Task: estimate the PET-OMAD-S (machine-learned potential) result for the (11-20) surface plane of Zr<sub>6</sub>InC (zirconium indium carbide) in R-3 (8.5 Å slab).
Answer: surface energy 1.60 J/m²

Q: What does DFT-r2SCAN give for Ti substituting for Nb (8-fold site) in NaNb3O8 in Ibam (1 in 6)?
A: The substitution energy is 2.08 eV.

Q: What does DFT-PBEsol give for YSc5C2 in C2/m (remark: doubtful: it relaxed to a cell whose proportions differ from the given one's by over 8%)?
A: The volume is 19.7 Å³ per atom.

Q: What does DFT-PBEsol give for Ir<sub>3</sub>Zn intermetallic in I4/mmm?
A: The density of states within about 0.2 eV of the Fermi level is 0.548 states/eV per atom, the mean Fermi velocity is 4.709 10⁵ m/s, the shear modulus (Hill average) is 139.6 GPa, the Young's modulus (Hill average) is 364.0 GPa, the elastic constant C11 is 442.0 GPa and the elastic constant C12 is 247.1 GPa.

Q: What does DFT-r2SCAN give for the neutral point defect Vac<sub>Ti</sub> (site 4 of 4) in Ti<sub>9</sub>ZnIn<sub>2</sub> intermetallic in P4/mmm (24-atom simulation cell, with respect to the elemental phases)?
A: The formation energy is 2.09 eV.

Task: estimate the DFT-HSE06 result for a (110)-oriented film of Au<sub>8</sub>Sb (gold antimonide) (roughly 13 Å in thickness, outermost Au sites occupied by Pd).
Answer: theoretical band gap 0.00 eV

Task: estimate the DFT (LDA) result for the point defect Pb<sub>Sn</sub> in Sc<sub>4</sub>Ru<sub>2</sub>GaSn intermetallic in R-3m (sublattice concentration 1/4) (remark: doubtful: it includes the strain energy of another functional's geometry).
Answer: substitution energy 0.78 eV

Task: estimate the r2SCAN+SOC result for the (001) surface plane of MnIr<sub>4</sub> intermetallic in I4/m (3.8 Å slab) (remark: not the ground state; doubtful).
Answer: density of states within about 0.2 eV of the Fermi level 1.323 states/eV per atom

Q: What does optB88-vdW give for the (110) surface plane of CaAuAgIn intermetallic in F-43m (7.3 Å slab)?
A: The theoretical band gap is 0.00 eV.

Q: What does DFT-PBEsol give for Li<sub>4</sub>Mg<sub>4</sub>BiAs<sub>3</sub> (lithium magnesium bismuth arsenide) in P-43m?
A: The longitudinal speed of sound in a polycrystal is 4.869 km/s, the transverse speed of sound in a polycrystal is 2.964 km/s and the elastic Debye temperature is 354.1 K.

Q: What does PET-OMAD-S (machine-learned potential) give for the neutral point defect In<sub>i</sub> in Zr<sub>2</sub>InS<sub>4</sub> (zirconium indium sulfide) in P2/m (28-atom simulation cell, with respect to the elemental phases)?
A: The formation energy is 0.16 eV.

Q: What does optB86b-vdW give for the point defect Ga<sub>Mn</sub> in full-Heusler MnCo<sub>2</sub>Ge (sublattice concentration 1/8) (remark: doubtful: the average over energy may be far from the value at the Fermi level itself, and can even change the other way)?
A: The spin polarisation near the Fermi level is 51.67 %.